Q: What does r2SCAN+rVV10 shifted to the HSE06 gap give for Ba2AgGaS4 [P21/c]?
A: The refractive index at 589 nm (along b) is 2.40, the refractive index at 589 nm (nearly perpendicular to the ab plane) is 2.45 and the refractive index at 589 nm (at 3° from a) is 2.49.

Q: What does r2SCAN+rVV10 shifted to the HSE06 gap give for KSbTe2S6 [R3]?
A: The refractive index at 589 nm (across c) is 3.93 and the refractive index at 589 nm (along c) is 3.21.

Q: What does r2SCAN+U+rVV10 shifted to the HSE06 gap give for BaCu2MnCl8 [C2/m]?
A: The refractive index at 589 nm (at 35° from a) is 1.28, the refractive index at 589 nm (along b) is 1.56 and the refractive index at 589 nm (at 33° from c) is 1.89.

Task: estimate the r2SCAN+U shifted to the HSE06 gap result for Zn2FeCr3O8 [R-3m].
Answer: refractive index at 589 nm (across c) 2.17 and refractive index at 589 nm (along c) 2.18

Q: What does r2SCAN+U shifted to the HSE06 gap give for Ca9Y3Co4O24 [P1]?
A: The refractive index at 589 nm (at 17° from c) is 2.71, the refractive index at 589 nm (at 17° from a) is 3.12 and the refractive index at 589 nm (at 21° from b) is 3.51.

Task: estimate the r2SCAN shifted to the HSE06 gap result for BiCu2O2(PO4) [Pnma].
Answer: refractive index at 589 nm (along a) 1.97, refractive index at 589 nm (along b) 2.16 and refractive index at 589 nm (along c) 2.09

Task: estimate the r2SCAN shifted to the HSE06 gap result for Ca4CuP3 [P63/mmc].
Answer: refractive index at 589 nm (across c) 3.32 and refractive index at 589 nm (along c) 3.28

Task: estimate the r2SCAN shifted to the HSE06 gap result for RbTa3O6(SeO3)2 [P-3m1].
Answer: refractive index at 589 nm (across c) 2.06 and refractive index at 589 nm (along c) 1.87

Q: What does r2SCAN+rVV10 shifted to the HSE06 gap give for C16H14IN5 [P21]?
A: The refractive index at 589 nm (at 33° from c) is 1.71, the refractive index at 589 nm (at 20° from a) is 1.83 and the refractive index at 589 nm (along b) is 1.90.

Q: What does r2SCAN shifted to the HSE06 gap give for BiRuTe [P21/c]?
A: The refractive index at 589 nm (at 44° from c) is 4.49, the refractive index at 589 nm (along b) is 4.92 and the refractive index at 589 nm (at 20° from a) is 5.85.

Measurements on LiGaO2 (Pna21) find a refractive index of 1.7604 (single crystal, at 660 nm, greatest principal value) and a refractive index of 1.7351 (single crystal, at 580 nm, least principal value).
Q: What does r2SCAN shifted to the HSE06 gap give for alpha-lithium gallate?
A: The refractive index at 589 nm (across c) is 1.86 and the refractive index at 589 nm (along c) is 1.80.

Task: estimate the r2SCAN+rVV10 shifted to the HSE06 gap result for CuC10N2H6I4Cl2 [P-1].
Answer: refractive index at 589 nm (at 44° from c) 1.76, refractive index at 589 nm (at 25° from b) 1.91 and refractive index at 589 nm (at 38° from a) 2.23